{"formula": "Rb3TaPo2S2", "sg": "Fmm2", "xc": "r2SCAN+rVV10", "electric field gradient V_zz at S [×10²¹ V/m²]": -1.89, "EFG asymmetry (S)": 0.71, "absolute value of the nuclear quadrupole coupling constant of sulfur [MHz]": 3.17, "maximum sulfur nuclear quadrupole resonance (NQR) frequency [MHz]": 1.72}
{"formula": "Y4GaPS2", "sg": "P2/m", "xc": "r2SCAN", "electric field gradient V_zz at Ga [×10²¹ V/m²]": 8.30, "EFG asymmetry (Ga)": 0.27, "absolute value of the nuclear quadrupole coupling constant of gallium [MHz]": 34.3, "maximum gallium nuclear quadrupole resonance (NQR) frequency [MHz]": 17.4, "electric field gradient V_zz at P [×10²¹ V/m²]": 1.06, "EFG asymmetry (P)": 0.29}
{"formula": "Sr2Au4GaSi3", "sg": "P-4m2", "xc": "r2SCAN", "electric field gradient V_zz at Sr [×10²¹ V/m²]": 2.14, "EFG asymmetry (Sr)": 0.40, "absolute value of the nuclear quadrupole coupling constant of strontium [MHz]": 15.8, "maximum strontium nuclear quadrupole resonance (NQR) frequency [MHz]": 2.60, "electric field gradient V_zz at Ga [×10²¹ V/m²]": -5.19, "EFG asymmetry (Ga)": 0.00}
{"formula": "Sr2ZnRhO5", "sg": "Cmc21", "xc": "r2SCAN", "electric field gradient V_zz at Zn [×10²¹ V/m²]": 15.0, "EFG asymmetry (Zn)": 0.13, "absolute value of the nuclear quadrupole coupling constant of zinc [MHz]": 44.2, "maximum zinc nuclear quadrupole resonance (NQR) frequency [MHz]": 13.2, "electric field gradient V_zz at Rh [×10²¹ V/m²]": 8.63, "EFG asymmetry (Rh)": 0.99}